DFT results

PET-OMAD-S (machine-learned potential) gives Ga₂In₃BAs₆ (space group No. 156) (remark: without LO-TO splitting) a highest optical phonon frequency at Γ of 597 cm^-1. HSE06 gives Al₄Cu₃Pt (space group No. 229) (remark: without LO-TO splitting) a highest optical phonon frequency at Γ of 329 cm^-1.